Simulation summary

## Be6Hg2Mg3ZnTe12 (space group #8)
HSEsol results
remark: doubtful: it includes the strain energy of another functional's geometry
enthalpy of mixing ΔH_mix from the P3m1 end members Be3HgZn2Te6 and Be3HgMg2Te6: 2.343 meV/atom